First-principles data

corundum-type vanadium trioxide (R-3c) by HSE06 (remark: doubtful: it includes the strain energy of another functional's geometry) => E_f -2.76 eV per atom; vs experiment: formation enthalpy -1218.8 kJ/mol (hexagonal, 298 K)
In2CrMnO6 (P1), N_O (site 4 of 6), site fraction 1/18 by MS-PBEl => total spin moment ms of the cell 20 Bohr magnetons, largest single-site spin moment (m_max) 3.714 Bohr magnetons
(0001)-oriented Pt3Cu2 surface (R-3m), d_slab = 10.8 Å by r²SCAN+SOC (remark: doubtful: it includes the strain energy of another functional's geometry) => surface energy 1.10 J/m2
Ta8V (I4/mmm) by HSE06 => density of states within about 0.2 eV of the Fermi energy 1.146 states/eV per atom